DFT results

At the DFT (r2SCAN) level, BaGe3 (space group P63/mmc, #194) shows a compression modulus of 36 GPa. According to DFT (r2SCAN), Sc3RhO6 (space group R-3, #148) has a compression modulus of 194 GPa. According to DFT (r2SCAN), AgGaGeSiP4 (space group I-4, #82) has a compression modulus of 89 GPa. According to DFT (r2SCAN), Zr4O5N (space group P-42m, #111) has a compression modulus of 248 GPa. According to DFT (r2SCAN), ordered BeGe0.5Si0.5N2 (space group I-42m, #121) has a compression modulus of 230 GPa. At the DFT (r2SCAN) level, BaSnF6 (space group R-3) shows a compression modulus of 43 GPa. According to r²SCAN+U, CoVO4 (space group P43, #78) has a compression modulus of 188 GPa. At the DFT (r2SCAN) level, Zn3Al (space group R-3m, #166) shows a compression modulus of 88 GPa. At the DFT (r2SCAN) level, Y2Au2In (space group P4/mbm, #127) shows a compression modulus of 89 GPa. According to DFT (r2SCAN), SnGe2O6 (space group P42/mnm, #136) has a compression modulus of 234 GPa. At the DFT (r2SCAN) level, ScAl3O6 (space group Pbcn) shows a compression modulus of 163 GPa. At the DFT (r2SCAN) level, ScZr5Be2B10 (space group Amm2) shows a compression modulus of 211 GPa.